Calculated properties

We ran PET-OMat-S (machine-learned potential) on Zr2Sn (space group P63/mmc, no. 194) and found that its elastic constant C44 is 42.90 GPa, its Poisson's ratio (Hill average) is 0.289, its longitudinal speed of sound in a polycrystal is 4.733 km/s, its transverse speed of sound in a polycrystal is 2.580 km/s and its elastic Debye temperature is 304.2 K.

When CaAl2Ge2O8 (space group P-3, no. 147) is calculated with PET-OMat-S (machine-learned potential), the elastic constant C44 is 30.32 GPa, the Poisson's ratio (Hill average) is 0.306, the longitudinal speed of sound in a polycrystal is 6.554 km/s, the transverse speed of sound in a polycrystal is 3.468 km/s and the elastic Debye temperature is 476.9 K.

When Ti4WNi3 (space group P4/mmm, no. 123) is calculated with EAM (force field) (remark: doubtful: it relaxed to a cell whose proportions differ from the given one's by over 8%), the elastic constant C44 is 93.25 GPa, the Poisson's ratio (Hill average) is 0.330, the longitudinal speed of sound in a polycrystal is 5.331 km/s, the transverse speed of sound in a polycrystal is 2.688 km/s and the elastic Debye temperature is 364.8 K.

We ran MACE-MPA-0 (machine-learned potential) on MgRh2B2 (space group I4/mmm, no. 139) and found that its elastic constant C44 is 78.25 GPa, its Poisson's ratio (Hill average) is 0.281, its longitudinal speed of sound in a polycrystal is 6.014 km/s, its transverse speed of sound in a polycrystal is 3.319 km/s and its elastic Debye temperature is 484.1 K.

We ran SevenNet-l3i5 (machine-learned potential) on Rh2In2Sn (space group P-3m1) and found that its elastic constant C44 is 25.52 GPa, its Poisson's ratio (Hill average) is 0.394, its longitudinal speed of sound in a polycrystal is 3.951 km/s, its transverse speed of sound in a polycrystal is 1.653 km/s and its elastic Debye temperature is 204.9 K.

We ran PET-OMAD-S (machine-learned potential) on AlSiP (space group R3m, no. 160) and found that its elastic constant C44 is 37.88 GPa, its Poisson's ratio (Hill average) is 0.276, its Vickers hardness (empirical estimate) is 6.673 GPa, its longitudinal speed of sound in a polycrystal is 7.824 km/s, its transverse speed of sound in a polycrystal is 4.352 km/s and its elastic Debye temperature is 528.0 K.

When SrCuSn (space group P4/nmm, no. 129) is calculated with PET-OMat-S (machine-learned potential), the elastic constant C44 is 13.13 GPa, the Poisson's ratio (Hill average) is 0.303, the longitudinal speed of sound in a polycrystal is 3.462 km/s, the transverse speed of sound in a polycrystal is 1.839 km/s and the elastic Debye temperature is 205.5 K.

We ran PET-OMat-S (machine-learned potential) on Y2IrAgC (space group P4/mmm, no. 123) and found that its elastic constant C44 is 37.31 GPa, its Poisson's ratio (Hill average) is 0.288, its longitudinal speed of sound in a polycrystal is 4.742 km/s, its transverse speed of sound in a polycrystal is 2.588 km/s and its elastic Debye temperature is 319.0 K.